First-principles data

## La2Zr2O5SeS (space group I4mm)
hybrid DFT (HSE06) results
theoretical bandgap energy: 2.99 eV

## Ta3Nb3Pb2 (space group P4mm)
DFT (r2SCAN) results
theoretical bandgap energy: 0.00 eV

## BC18O2F15 (space group P-1)
hybrid DFT (HSE06) results
theoretical bandgap energy: 4.81 eV

## KNiAlH6 (space group Imma)
hybrid DFT (HSE06) results
theoretical bandgap energy: 1.90 eV

## Be31GeTe32 (space group P-43m)
hybrid DFT (HSE06) results
theoretical bandgap energy: 1.51 eV

## CdHSF (space group P63mc)
G0W0 with spin-orbit coupling results
theoretical bandgap energy: 3.59 eV

## Ce3Nb2Si3 (space group P63/mcm)
DFT (r2SCAN) results
theoretical bandgap energy: 0.00 eV

## Cs2CuP (space group Cmcm)
hybrid DFT (HSE06) results
theoretical bandgap energy: 1.58 eV

## BeSb2 (space group C2/c)
hybrid DFT (HSE06) results
theoretical bandgap energy: 0.62 eV

## Na2CdTe2 (space group Ibam)
G0W0 with spin-orbit coupling results
theoretical bandgap energy: 2.61 eV

## Cs2SiTe3 (space group P42/m)
r²SCAN+rVV10 results
theoretical bandgap energy: 1.36 eV

## La2ScZr4S10 (space group Cm)
DFT (r2SCAN) results
theoretical bandgap energy: 0.00 eV

## Mg2Hf3Se8 (space group P213)
hybrid DFT (HSE06) results
theoretical bandgap energy: 1.84 eV

## BeSe (space group Pmna)
r²SCANh results
theoretical bandgap energy: 1.79 eV
measured: BeSe (adamantine, F-43m): band gap = 4.3 eV (300 K)

## MgCdS2 (space group Pna21)
hybrid DFT (HSE06) results
theoretical bandgap energy: 3.38 eV

## GdY2Sc3O6(O2)3 (space group Cm)
hybrid DFT (HSE06) results
theoretical bandgap energy: 5.32 eV

## CsLaIr4Ge2Si2 (space group P4/mmm)
DFT (r2SCAN) results
theoretical bandgap energy: 0.00 eV

## In2TeSe2 (space group R3m)
DFT (r2SCAN) results
theoretical bandgap energy: 0.00 eV

## LiAlSi2C3 (space group Cmc21)
DD-r²SCANH results
theoretical bandgap energy: 3.52 eV

## KLu2CuS4 (space group Cmcm)
DFT (r2SCAN) results
theoretical bandgap energy: 1.27 eV

## CsNaCdTe2 (space group Cccm)
r²SCAN+rVV10 results
theoretical bandgap energy: 2.16 eV

## Pb5Ta4O15 (space group P-3m1)
hybrid DFT (HSE06) results
theoretical bandgap energy: 4.01 eV

## Mn2AlB (space group P63/mmc)
DFT (r2SCAN) results
theoretical bandgap energy: 0.00 eV

## LiBaBO3 (space group P213)
hybrid DFT (HSE06) results
theoretical bandgap energy: 5.40 eV